r2SCAN predicts that monoclinic GdAg2O4 (C2/c, no. 15) has a magnetic moment per atom of 0.00 Bohr magnetons per atom.